According to r2SCAN+rVV10, TiN(100)/CsAu(100) (remark: this method failed a lab check: work of separation) has a work of separation of 0.537 J/m².
According to r2SCAN+rVV10, CuAlTe2(110)/GeSb2Te4(0001) has a work of separation of 0.179 J/m², a shortest distance across of 2.93 Å and an interface dipole of 0.482 eV.
At the r2SCAN+rVV10 level, TeO2(101)/RbLaSe2(10-14) shows a work of separation of 0.642 J/m², a shortest distance across of 2.46 Å and an interface dipole of 0.434 eV.
At the r2SCAN+rVV10 level, Pm-3m ThTe(110) on Fm-3m Cu(111) shows a work of separation of 2.27 J/m², a shortest distance across of 2.68 Å and a contact potential of -2.28 eV.
At the r2SCAN+rVV10 level, MoO3(100)/Rb2S(110) shows a work of separation of 0.581 J/m², a shortest distance across of 2.85 Å and an interface dipole of 2.96 eV.
At the r2SCAN+rVV10 level, Hf2N2S(01-11)/TiO2(100) (P4_2/mnm) shows a work of separation of 1.09 J/m², a shortest distance across of 1.79 Å and an interface dipole of -0.173 eV.
At the r2SCAN+rVV10 level, Ir3Si4(100)/V3B4(001) shows a work of separation of 4.73 J/m², a shortest distance across of 2.06 Å and a contact potential of 0.458 eV.
At the r2SCAN+rVV10 level, Co2Si(100)/WC(10-11) shows a work of separation of 5.47 J/m², a shortest distance across of 1.85 Å and a contact potential of 0.276 eV.
At the r2SCAN+rVV10 level, orthorhombic BaTiO3(100)/CaS(100), fit 2 shows a work of separation of 0.725 J/m², a shortest distance across of 2.40 Å and an interface dipole of 0.470 eV.
At the r2SCAN+rVV10 level, Bi(0001) on SrO(001) (rock salt structure) (remark: this method failed a lab check: a work of adhesion's change between two substrates) shows a work of separation of 0.390 J/m² and a work of adhesion (at most twice the metal's surface energy) of 0.388 J/m².
At the r2SCAN+rVV10 level, Pt2B(10-10)/ZnSe(110), fit 2 (remark: this method failed a lab check: work of separation) shows a work of separation of 1.20 J/m².
At the r2SCAN+rVV10 level, Fm-3m Au(100) on Fm-3m NaI(100) (remark: this method failed a lab check: work of separation) shows a work of separation of 0.526 J/m².